{"formula": "the gas-phase dissociation In(SiMe3)Cl2 → InCl2 + SiMe3", "xc": "ωB97M-V//ωB97X-D3(BJ)", "remark": "not checked against measurements", "ΔE_diss(0 K) [eV]": 2.92}
{"formula": "gaseous GeH3Br", "case": "name: bromogermane", "xc": "ωB97X-D3(BJ)", "charge on the Ge atom from Hirshfeld population analysis (HPA) [e]": 0.30, "Hirshfeld charge on each H atom [e]": -0.05, "charge on the Br atom from Hirshfeld population analysis (HPA) [e]": -0.16}
{"formula": "HF₂⁻ attack on the H-rich nitride or polysilazane model cluster SiH(NH₂)₂-NHSiH₃ in water with rupture of the Si–N bond", "case": "3 extra explicit H2O, [etchant] = 1 M, associative pathway", "xc": "r²SCAN-D4/SMD//B3LYP-D4", "remark": "this method missed its lab check", "relative Gibbs energy of intermediate 3 (adduct, 25 °C, separated reactants = 0) [kJ/mol]": 7.5, "ΔG(isolated reactants → Si–N cleavage TS4) at 25 °C [kJ/mol]": 19.8, "product-complex free energy at 25 °C, referenced to the free reactants [kJ/mol]": -55.8}
{"formula": "tetragonal (P42/nmc) phase of ZrO₂ doped with Mg on 6.25% of cation sites, with 3.12% of the O sites vacant for charge compensation", "case": "zero pressure, one Zr₃₀Mg₂O₆₂ SQS", "xc": "r²SCAN+rVV10", "remark": "not checked against measurements", "mean electronic dielectric constant": 4.95}
{"formula": "Rh(111) with adsorbed CH₃CH₂CH₂CH₂", "xc": "rev-vdW-DF2", "net adsorbate charge (Bader partitioning of the electron density) [e]": -0.06, "Δφ on adsorption at 1.01 nm² per adsorbate [eV]": -0.69, "highest unscaled harmonic adsorbate frequency ω_max [cm⁻¹]": 3010}
{"formula": "hydrogen atom adsorbed on the Co/Si termination of CoSi(100)", "case": "H coverage 1.3 atoms/nm², lowest-energy site", "xc": "r²SCAN+rVV10 on rescaled rev-vdW-DF2 geometries", "remark": "the same calculation in rev-vdW-DF2 missed its lab check on pure metals; the slab may have a lower magnetic state; the clean slab may be magnetic", "ΔE_ads for ½ H₂(g) + * → H* (negative if exothermic) [eV]": -0.31}
{"formula": "gaseous Mo(iPrCp)2", "case": "name: bis(isopropylcyclopentadienyl)molybdenum", "xc": "PBE0-D3(BJ)//ωB97X-D3(BJ)", "remark": "the singlet is spin-contaminated, so the true gap is probably about twice this", "E(singlet) − E(triplet) [eV]": 0.25}
{"formula": "non-crystalline InGaZnO₄", "case": "O atom (bonded to 2 In, 1 Ga and 1 Zn; 2.94 Å from the defect) at an O vacancy holding one H (charge +1; as H on metal; the missing O was bonded to 3 In and 1 Zn; nearest metals Zn at 2.1 Å, In at 2.1 Å, In at 2.6 Å, In at 2.8 Å and Ga at 3.0 Å)", "xc": "HSE06 on r²SCAN geometries", "remark": "such values missed their lab check; a learned potential made the glass; the structure isn't a minimum in HSE06", "¹⁷O quadrupole coupling constant (C_Q) [MHz]": 2.16}
{"formula": "amorphous In-Zn oxide (In:Zn = 2:1)", "case": "In atom (bonded to 5 O at 2.09 to 2.24 Å), defect-free, quenched sample 2", "xc": "r²SCAN with semicore states", "remark": "such values missed their lab check, which had only other elements; a learned potential made the glass; the sign means little, as η is near 1", "¹¹⁵In NMR quadrupolar coupling parameter C_Q [MHz]": 94}
{"formula": "cubic SrTiO3", "sg": "Pm-3m", "case": "As on Ti's site", "xc": "DD-RSH-CAM", "remark": "this charge state isn't settled", "dNN(As–O) at q = +1 [angstrom]": 1.84, "off-center distance of the As dopant, charge state +1 [angstrom]": 0.00, "dNN(As–O) at q = -1 [angstrom]": 1.82, "off-center distance of the As dopant, charge state -1 [angstrom]": 0.29}
{"formula": "gas-phase dissociative attachment (e + Ru(C₂H₄)(CO)₂ → C₂H₄ + Ru(CO)₂⁻)", "xc": "B2GP-PLYP-D3(BJ)//ωB97X-D3(BJ)", "remark": "not checked against measurements", "0 K thermochemical limit for the reaction [eV]": 0.27}
{"formula": "gas-phase dissociation Al(CH2SiMe3)Cl2⁺ (rearranged) → AlCl2 + CH2SiMe3⁺ (rearranged)", "xc": "ωB97M-V//ωB97X-D3(BJ)", "remark": "not checked against measurements", "energy of dissociation at 0 K [eV]": 1.05}
{"formula": "F on O's site in amorphous In-Ga-Zn oxide (In:Ga:Zn = 3:2:1)", "case": "at an O site originally bonded to Ga at 1.89 Å, Zn at 1.94 Å, In at 2.18 Å, In at 2.49 Å", "xc": "HSE06", "remark": "a learned potential made the glass; not checked against measurements; one site in one model", "V_O filling energy per ½F₂ (charge 0 vacant, +1 occupied, εF at the CBM, negative if energy is released) [eV]": -4.65, "V_O filling energy per ½F₂ (charge +2 vacant, +1 occupied, εF at the CBM, negative if energy is released) [eV]": -4.69}
{"formula": "cubic InAs", "sg": "#216", "case": "Li at an interstitial site, charge +1, defect conc. 1E20 cm-3, w/o free-carrier scattering", "xc": "HSE06 (partly with r²SCAN force constants) + T-matrix and Boltzmann transport", "remark": "the same calculation in r2SCAN missed its lab check on dopants that give free carriers; the defect's scattering is probably a little low", "avg. phonon-defect relaxation rate 1/τ_def (f = 0.5 THz) [ns⁻¹]": 0.018, "avg. phonon-defect relaxation rate 1/τ_def (f = 1 THz) [ns⁻¹]": 0.57, "avg. phonon-defect relaxation rate 1/τ_def (f = 1.5 THz) [ns⁻¹]": 11, "avg. phonon-defect relaxation rate 1/τ_def (f = 2 THz) [ns⁻¹]": 42}
{"formula": "bond cleavage in CH₃NCH* to yield CH₃N* and CH* on the Si-terminated HfSi(210) slab (bulk cell with b < c < a)", "xc": "optB88-vdW//rev-vdW-DF2", "remark": "the same calculation in rev-vdW-DF2 missed its lab check", "transition-state energy relative to the adsorbed reactant [eV]": 0.98}
{"formula": "amorphous In-Ga-Zn oxide (In:Ga:Zn = 2:2:1)", "case": "O atom (bonded to 2 In and 1 Ga; 2.63 Å from the defect) at interstitial H (charge -1; as H on metal; nearest metals Zn at 1.6 Å, In at 1.9 Å, In at 3.0 Å, Zn at 3.3 Å and Zn at 3.3 Å)", "xc": "r2SCAN", "remark": "not checked against measurements; a learned potential made the glass; usually not the lowest form at this charge; includes a lasting rearrangement of the glass; without the cell's charged background, about 0.2 eV higher per unit of positive charge; with the core hole its sign may differ", "initial-state contribution to the O 1s binding energy shift from the average over O atoms in the defect-free film [eV]": -0.54, "change in the atom's initial-state O 1s binding energy on introducing the defect [eV]": 0.29}
{"formula": "clean (0001) surface of ruthenium", "case": "HfI4 adsorbed on a full inhibitor layer of (dimethylamino)trimethylsilane (bound by SiMe3(NMe2) → SiC5H14N* + ½ H2; 1.9 per nm²), less one molecule per cell,, lateral cell area: 1.57 nm²", "xc": "transition-state theory on rev-vdW-DF2//r²SCAN+rVV10", "remark": "not checked against measurements; with estimated vibrations", "activation energy for molecular desorption from the Arrhenius equation at 250 °C [eV]": 4.25, "log10 of the rate coefficient for molecular desorption in s⁻¹ at 150 °C": -32.1, "log10 of the rate coefficient for molecular desorption in s⁻¹ at 250 °C": -22.4, "log10 of the rate coefficient for molecular desorption in s⁻¹ at 350 °C": -15.9}
{"formula": "the gas-phase dissociative ionization e⁻ + NbMe2 → NbMe + CH3⁺ + 2 e⁻", "xc": "CCSD(T)//ωB97X-D3(BJ)", "remark": "not checked against measurements", "0 K thermochemical limit for the reaction [eV]": 12.64}
{"formula": "amorphous In-Ga-O with In:Ga = 1:1", "case": "O atom (neighbours Ga at 1.84 Å (which has 4 O), Ga at 1.88 Å (5 O), In at 2.24 Å (5 O); 3.86 Å from the defect) at an O vacancy (charge +2; the missing O was bonded to 2 In and 1 Ga; nearest metals In at 2.1 Å, In at 2.7 Å, Ga at 3.0 Å, Ga at 3.1 Å and Ga at 3.2 Å), broadened by 1 eV, energy scale aligned to the experimental peak of ZnO", "xc": "r²SCAN with half a core hole", "remark": "such values missed their lab check; a learned potential made the glass; includes a lasting rearrangement of the glass", "oxygen K-edge XAS onset (0.25 Mb cross-section threshold) [eV]": 532.16, "O K-edge absorption centroid position in the 528–548 eV window [eV]": 539.16, "O K-edge XAS peak position (1st of 2 peaks) [eV]": 534.8, "O K-edge XAS peak position (peak 2 of 2) [eV]": 539.8}
{"formula": "gaseous SnMe3(acac)", "case": "name: (acetylacetonato)trimethyltin", "xc": "ωB97M-V//ωB97X-D3(BJ)", "C 2p weight in the excess-electron MO of the relaxed anion [%]": 64, "O 2p weight in the excess-electron MO of the relaxed anion [%]": 22, "H 1s weight in the excess-electron MO of the relaxed anion [%]": 9, "fraction of the excess-electron orbital not spanned by the occupied free-atom shells at the anion equilibrium geometry [%]": 5, "RMS orbital radius of the additional electron in the relaxed negative ion [angstrom]": 2.1}
{"formula": "gas-phase reaction Ba(acnac)2 → Ba(acnac) + acnac", "case": "acnac: 4-methylamino-3-penten-2-onato", "xc": "a collision-limit estimate on r²SCAN-D4//PBE0-D3(BJ)", "remark": "not checked against measurements", "upper-limit estimate of log10(k∞ / s⁻¹) at T = 200 °C": -24.6, "upper-limit estimate of log10(k∞ / s⁻¹) at T = 300 °C": -16.8, "upper-limit estimate of log10(k∞ / s⁻¹) at T = 400 °C": -11.3}
{"formula": "amorphous InGaZnO_x (In/Ga/Zn molar ratio 3/1/2)", "case": "Zn atom (bonded to 4 O at 1.89 to 2.02 Å), defect-free, melt-quenched sample 2", "xc": "r²SCAN with semicore states", "remark": "such values missed their lab check; a learned potential made the glass", "C_Q(⁶⁷Zn) [MHz]": 17.7}
{"formula": "LaIrSi", "sg": "P213", "case": "r2SCAN structure", "xc": "r²SCAN + spin-orbit coupling", "ρλ at constant λ [×10⁻¹⁶ Ω m²]": 37.1}
{"formula": "SrMoO₃/t-PbZr₀.₅Ti₀.₅O₃ (P4mm)/SrMoO₃ (001) junction with MoO₂-terminated electrodes at zero bias (short circuit)", "case": "17 cation planes thick, ending in PbO, ordered alloy, cubic perovskite SrMoO3 strained to fit the film, abrupt single-domain model, planes counted from the interface that the polarization points away from", "xc": "r²SCAN+rVV10", "remark": "not checked against measurements", "plane-resolved DOS at E = EF in cation plane no. 13 [per eV per cation]": 0.011, "plane-resolved DOS at E = EF in cation plane no. 14 [per eV per cation]": 0.35, "plane-resolved DOS at E = EF in cation plane no. 15 [per eV per cation]": 0.019, "plane-resolved DOS at E = EF in cation plane no. 16 [per eV per cation]": 0.56, "plane-resolved DOS at E = EF in cation plane no. 17 [per eV per cation]": 0.043}